α-cristobalite SiO2(101) surface with 4.9 single silanol groups per nm², C atom (bonded to H, 2 C and Sc; C-C 1.42 to 1.43 Å, C-Sc 2.43 Å) of intact adsorbed ScCp3, adsorbed at an areal density of 0.61/nm² by r²SCAN+rVV10 (remark: partly dissociated, with a bond stretched by over 18%) -> C–H bond length 1.08 Å, Δz above the uppermost heavy atom of the adsorbate-free surface 1.3 Å